Task: estimate the rev-vdW-DF2 result for the band of the umbrella of CH3 bonded to C (one mode per cell) at the reacting site after the step O-H* + Si(nPr)(OMe)3 → O-Si(nPr)(OMe)2* + MeOH on hydroxylated (101) face of α-cristobalite SiO$_2$ with 4.9 OH nm⁻² present as single silanols (cell area 1.6 nm²) (remark: not checked against measurements; the product may have lower forms).
Answer: infrared intensity (per cell, field normal to the surface) 0.9 km/mol